DFT results

r²SCAN+rVV10 run on Cs2FH in No. 123 finished: net spin moment = 0.0 μB/atom
r²SCAN run on PbSn(BF4)F3 in P1 finished: net spin moment = 0.0 μB/atom